DFT results

Pd4Si (space group Cmmm, orthorhombic) / r2SCAN / density of states within about 0.4 eV of the Fermi level: 0.426 states/eV per atom
YPdAsP (space group P4/nmm, tetragonal) / PBEsol / elastic Debye temperature: 317.7 K
CsAuHgTeSe (space group Pmma, orthorhombic), 2/2 superlattice / r2SCAN / hole mass (harmonic mean over directions): 0.605 m_e
BaEuZn4Si3Ge (space group Cm, monoclinic), 2/2 superlattice / PBEsol / density of states within about 0.4 eV of the Fermi level: 0.526 states/eV per atom / spin polarisation near the Fermi level: 57.90 % / largest spin moment on one atom: 6.792 μB
Sr2MnZnO2Se2 (space group P3m1) / PET-OMat-S (machine-learned potential) / volume: 22.0 Å³/atom
CdHgSn2Se2 (space group Pmma, orthorhombic), 2/2 superlattice / PBEsol (remark: doubtful) / density of states within about 0.4 eV of the Fermi level: 0.170 states/eV per atom
Y4PdPtAl2 (space group Pmm2, orthorhombic), 2/2 superlattice / HLE17 / density of states within about 0.4 eV of the Fermi level: 0.978 states/eV per atom
magnesium metastannate (space group Cmcm, orthorhombic) / r2SCAN (remark: doubtful) / hole mass (harmonic mean over directions): 2.163 m_e
OsRuN4 (space group P2/m), 1 + 1 superlattice / PBEsol / bulk modulus: 365 GPa
HfZrCu2SnSiP2 (space group Pmm2, orthorhombic), 1/1 superlattice / PET-MAD-S 1.6 (machine-learned potential) / energy of formation: -0.62 eV/atom
rock-salt magnesium selenide / rSCAN / energy of formation: -1.46 eV/atom; vs experimental value: formation enthalpy = -272 kJ/mol (NaCl type (B1), 298 K)
Li4CaPbP2H2 (space group Amm2, orthorhombic), 1/1 superlattice / PBEsol / theoretical band gap: 0.00 eV
Cu6InSn (space group P4/nmm, tetragonal), 2/2 superlattice / HSE06 / energy of formation: -0.03 eV/atom
magnesium gallium selenide (space group P-42m, tetragonal) / HSE06 / energy of formation: -0.91 eV/atom
MnFeNi4GaSi (space group P4mm), 2 + 2 superlattice / HSE06 / net moment: 1.12 μB/atom
Ca2Al4SnGe (space group Cmmm, orthorhombic) / r²SCAN+D3(BJ) (remark: doubtful: it includes the strain energy of another functional's geometry) / energy of formation: -0.18 eV/atom
YInAl2 (space group P4/mmm, tetragonal) / PBEsol / volume: 20.4 Å³/atom
VMo2Si3C6 (space group P3m1, trigonal) / PBEsol+DMFT / largest lasting moment of a d shell in the paramagnet: 0.197 μB / largest instantaneous moment of a d shell: 1.757 μB / mass enhancement of the quasiparticles: 1.148
Cr2B (space group I4/mcm) / LDA / density of states within about 0.4 eV of the Fermi level: 0.842 states/eV per atom
AlGaTe3 (space group Imm2), 1 + 1 superlattice / vdW-DF2 / hole mass (harmonic mean over directions): 0.331 m_e
NiAs-type scandium monotelluride / LDA / density of states within about 0.4 eV of the Fermi level: 0.839 states/eV per atom
KInSb (space group C2/m) / PET-OMAD-S (machine-learned potential) / bulk modulus: 21 GPa
Au4TiCu (space group Amm2, orthorhombic), 1/1 superlattice / SevenNet-l3i5 (machine-learned potential) / shear modulus (Hill average): 15.83 GPa / Young's modulus (Hill average): 45.60 GPa / highest zone-centre vibration of the computed cell: 183.7 cm⁻¹ / Poisson's ratio (Hill average): 0.440 / longitudinal speed of sound in a polycrystal: 3.176 km/s / transverse speed of sound in a polycrystal: 1.037 km/s
BaSrMg2P2H2 (space group P3m1, trigonal), 2/2 superlattice / r2SCAN / energy of formation: -0.95 eV/atom